Computed values

| Crystal | Case | Functional | Remark | Activation energy E_a with respect to the adsorbed reactant state [eV] | Transition state energy E_TS referenced to the free reactants [eV] | ΔE‡_rev (adsorbed products → TS) [eV] | Overall energy barrier (largest increase from any state to a subsequent one, including desorption) [eV] |
|---|---|---|---|---|---|---|---|
| amorphous SiO₂ surface with 4.1 fluorine atoms per square nanometer | etch step (*O)SiF3 + H2O(g) → *OH + SiF3(OH)(g) (H2O breaking the last Si-O back bond; once the site has reacted with 1 HF), reaction site: Si, initial bonds to F: 1.56, 1.57 and 1.57 Å, to O: 1.61 Å, bond broken: 1.61 Å, cell area: 1.45 nm² | HSE06-D3(BJ)//r²SCAN+rVV10 with a ωB97M-V cluster correction | r2SCAN+rVV10 missed its lab check on barriers; one patch of a glass that a learned potential made; one site of one small amorphous model; the surface is metastable, as it has a lower form | 1.01 | 0.71 | 1.23 | 1.01 |